[PBEsol] trigonal Pd-Al compound Pd2Al3 (P-3m1, #164), off-center substitutional Cl at the Pd site (remark: not checked against measurements): formation energy above that of the most favorable Cl site, at the Pd-rich extreme where the formation energy of a native defect falls to zero = 0.10 eV, formation energy above that of the most favorable Cl site, at the Al-rich extreme where the formation energy of a native defect falls to zero = 0.00 eV, relative formation energy of Cl (most stable site = 0) at chemical potentials midway between the two limits = 0.00 eV
[r2SCAN] hexagonal Zr-Al compound Zr4Al3 (P6/mmm, #191), Cl interstitial (Cl_i) (remark: not checked against measurements; a host atom left its site as it relaxed): formation energy above that of the most favorable Cl site, at the Zr-rich extreme where the formation energy of a native defect falls to zero = 1.69 eV, formation energy above that of the most favorable Cl site, at the Al-rich extreme where the formation energy of a native defect falls to zero = 1.09 eV, relative formation energy of Cl (most stable site = 0) at chemical potentials midway between the two limits = 0.80 eV